Calculated properties

Task: estimate the HSE06, on the structure from r²SCAN+rVV10 result for rhombohedral NaAlS2 (space group R-3m).
Answer: HSE06 electronic dielectric constant 4.77

Task: estimate the r²SCAN result for Ba4Fe3HfO12 (space group Im-3).
Answer: maximum local magnetic moment 3.05 μ_B, saturation magnetization 0.54 T and energy of the lowest non-ferromagnetic order relative to the ferromagnetic state 10.9 meV per magnetic atom

Task: estimate the r²SCAN+rVV10 result for MnNi2P2 (space group P-3m1).
Answer: crystal density 6.07 g/cm³, E_compound − E_competing phases 77 meV atom⁻¹, cohesive energy 4.59 eV atom⁻¹ and DOS at EF 0.46 per eV per atom

Task: estimate the r²SCAN result for LiCoO2 (space group I-42d).
Answer: magnetization M 0.00 μB per atom